Simulation summary

Formula, Case, Method, Remark, Result
clean (110)-oriented InSb surface, "reaction AsH2C(CH3)3(g) → AsHC(CH3)3* + H* (dissociative adsorption; AsHC(CH3)3 goes to the In atom and H to the Sb atom) at two bonded surface atoms (bare In and bare Sb), lateral cell area of 1.80 nm²", transition-state theory on ωB97M-V//r2SCAN+rVV10, r2SCAN+rVV10 missed its lab check on barriers, "log10 k (s⁻¹) for barrier crossing from the adsorbed state, 300 °C -1.2; log10 k (s⁻¹) for barrier crossing from the adsorbed state, 400 °C 0.9; log10 k (s⁻¹) for barrier crossing from the adsorbed state, 500 °C 2.5"
non-crystalline In-Zn oxide of metal composition In:Zn = 5:1, "O atom (bonded to 3 In; 2.83 Å from the defect) at interstitial H (charge -1; as a hydroxyl; nearest metals Zn at 2.5 Å, Zn at 2.7 Å, In at 2.8 Å, In at 2.8 Å and In at 2.9 Å)", HSE06 on r2SCAN geometries, "such values missed their lab check; a learned potential made the glass; it may ionize in a larger cell; metals trap two of the electrons, and in HSE06 such forms are almost never as stable as charge +1", ¹⁷O quadrupolar coupling constant C_Q 5.16 MHz